Calculated properties

At the rev-vdW-DF2 level, a sheet of BiBr3 in C2/m (1 layer) shows an E_vac − E_CBM of 4.41 eV.

According to DFT (LDA), the (010) monoclinic ordered Ga0.25Al0.75As surface in Cm, no. 8 (4.0 Å thick) has an E_vac − E_CBM of 3.98 eV.

According to HSE06@PBE, a freestanding sheet of 3R-MoS2 in R3m, no. 160 (1-layer) (remark: doubtful: the step to a band edge, which was taken from another method's bands, may not hold here) has an E_vac − E_CBM of 3.67 eV. As measured, MoS2 (P63/mmc) has an electron affinity of 4 eV.

According to PBE+D3(BJ), a freestanding sheet of orthorhombic AuAlSe2 in Pmn2_1, no. 31 (N = 4 layers) has an E_vac − E_CBM of 4.33 eV.

According to DFT-PBEsol, the (11-20) trigonal Mg3SSeTe surface in P3m1, no. 156 (10.6 Å thick) has an E_vac − E_CBM of 3.45 eV.

At the DFT (LDA) level, a freestanding sheet of monoclinic ordered Bi2S0.5Se0.5Te2 in C2/m, no. 12 (1-layer) shows an E_vac − E_CBM of 4.72 eV.

At the HSE06@PBE level, the (010) orthorhombic SrCaSn surface in Pnma, no. 62 (10.3 Å thick) shows an E_vac − E_CBM of 2.52 eV.

According to DFT (LDA), the (10-10) surface of SnGe in P63mc (7.5 Å film, hydrogen-capped) has an E_vac − E_CBM of 3.92 eV.

According to DFT (LDA), a freestanding sheet of monoclinic Mo3S4Se2 in Cm, no. 8 (N = 2 layers) (remark: doubtful) has an E_vac − E_CBM of 4.40 eV.

At the PBE+D3(BJ) level, a freestanding sheet of monoclinic MoSSe in Cm, no. 8 (1-layer) (remark: doubtful) shows an E_vac − E_CBM of 3.79 eV.

According to r2SCAN+D3(BJ), a sheet of PbZrBr6 in P312 (2 layers) has an E_vac − E_CBM of 4.22 eV.

According to LAK, the (010) cotunnite-type PbF2 surface (5.8 Å thick) has an E_vac − E_CBM of 1.46 eV.